| formula | symmetry | theory | result |
|---|---|---|---|
| Ge2ON2 | Cc | DFT (r2SCAN) | electron occupation of the 2p subshell per nitrogen atom 4.4; VBM-referenced center of mass of the occupied N 2p partial DOS -2.86 eV |
| monoclinic CeCs2Br4Cl2 | C2/m | r2SCAN+rVV10 | electron DOS mass mde 37 m0; effective density of states for electrons at T = 300 K 5.6e+21 per cm³; energy separation to the next conduction band 0.16 eV; hole mass 2.9 m0; mdh* 5.4 m0; effective DOS Nv (T = 300 K) 3.2e+20 per cm³ |
| YSc2AuO | P4/mmm | DFT (r2SCAN) | first-neighbor distance r(Sc–O) 2.19 Å; first-neighbor distance r(Y–O) 2.33 Å; first-neighbor distance r(Y–Au) 3.10 Å |
| tetragonal Y2Pd3PtAl4 intermetallic | P-4m2 | DFT (r2SCAN) | electron occupation of the 3p subshell per aluminum atom 2.2; occupied Al 3p band center relative to the Fermi level -3.04 eV |
| NiRuAl2 | Fm-3m | DFT (r2SCAN) | electron occupation of the 3d subshell per nickel atom 8.9; occupied Ni 3d band center relative to the Fermi level -2.66 eV; electron occupation of the 4d subshell per ruthenium atom 7.8; occupied Ru 4d band center relative to the Fermi level -2.95 eV; electron occupation of the 3p subshell per aluminum atom 2.1; occupied Al 3p band center relative to the Fermi level -4.67 eV |
| NbSiP | I4/mmm | DFT (r2SCAN) | ħω_p (intraband, unscreened) 3.63 eV; lowest principal unscreened plasma frequency 3.33 eV; first (lowest) plasmon energy 20.14 eV; solar absorptivity of the opaque material 49 %; daylight transmittance of a 10 nm film 28 %; width of the energy range where the principal components of Re ε differ in sign 0.00 eV |
| Ba4GaGe3 | Pmm2 | DFT (r2SCAN) | DOS at the Fermi level 0.32 per eV per atom |
| orthorhombic KBi(C2O4)2·5H2O | Fdd2 | r2SCAN+rVV10 | C11 59.3 GPa; C12 20.9 GPa; C13 22.4 GPa; C22 61.9 GPa; C23 51.0 GPa; C33 52.1 GPa |
| hexagonal ZrZn3 intermetallic | P6_3/mmc | DFT (r2SCAN) | width of the energy range where the principal components of Re ε differ in sign 0.00 eV; average interband contribution to Im(ε) in the 800–2500 nm range 31 |
| tetragonal Ge | I4/mmm | hybrid DFT (HSE06) | theoretical minimum direct energy gap 0.65 eV; theoretical Eg (with SOC) 0.09 eV; theoretical minimum direct band gap with spin-orbit coupling 0.54 eV |
| TiCu6Zn5 | Cmmm | DFT (r2SCAN) | first-neighbor distance r(Cu–Zn) 2.48 Å; first-neighbor distance r(Ti–Cu) 2.56 Å |
| tetragonal MgInBi2 intermetallic | P4/mmm | r2SCAN+rVV10 | DOS at the Fermi level (SOC included) 0.50 per eV per atom |